Calculated properties

Within r2SCAN+rVV10, C26H32B2N2P2 (No. 2) is found to have a Vzz at the B nucleus of 1.05 ×10²¹ V/m², a B-site field-gradient asymmetry parameter of 0.05, a magnitude of the B quadrupole coupling constant of 1.03 MHz, a highest zero-field quadrupole resonance frequency of the B nuclei of 0.515 MHz, a Vzz at the P nucleus of -8.31 ×10²¹ V/m² and a P-site field-gradient asymmetry parameter of 0.07.
barium selenite (No. 62) was studied in r2SCAN+SOC, where its r2SCAN band gap with spin-orbit coupling equals 4.52 eV.
Nb2Pd9Ga (No. 123) was studied in r²SCAN, where its avg. Bader charge (Nb) equals 1.50 e, its avg. Bader charge (Pd) equals -0.40 e and its avg. Bader charge (Ga) equals 0.59 e.
Within r²SCAN, Y6Rh2Ge (No. 71) is found to have a theoretical band gap of 0.00 eV.